Calculated properties

Task: estimate the DFT-HSE06 result for oxygen vacancy with incorporated hydrogen near the interface between amorphous HfO₂ and the amorphous InGaZnO₄ beneath it (0.0 Å into the amorphous HfO2 from interface 1) (remark: one site in one model; one charge is only metastable; the glass itself may hold the carrier; the passivant doesn't stay bonded at the defect; includes a wider rearrangement of the stack; its depth differs with its charge; this method missed its lab check).
Answer: transition level above valence band of amorphous InGaZnO4 (+3/+1) 2.85 eV

Task: estimate the DFT-r2SCAN result for oxygen vacancy with incorporated hydrogen near the interface between amorphous Al₂O₃ and the amorphous InGaZnO₄ beneath it (0.4 Å into the amorphous Al2O3 from interface 2) (remark: one site in one model; one charge is only metastable; the passivant doesn't stay bonded at the defect; includes a wider rearrangement of the stack; an unsure charge correction; the same calculation in HSE06 missed its lab check).
Answer: transition level above valence band of amorphous InGaZnO4 (+3/+2) 3.28 eV and transition level above valence band of amorphous InGaZnO4 (+3/+1) 2.29 eV

Task: estimate the TASK result for oxygen vacancy near the a-SiO₂/a-InGaZnO₄ interface (4.3 Å into the amorphous SiO2 from interface 2, at a site bonded to 2 Si) (remark: one site in one model; a metastable level in HSE06; not converged with the cell's size; the same calculation in HSE06 missed its lab check).
Answer: transition level above valence band of amorphous InGaZnO4 (+1/0) 0.14 eV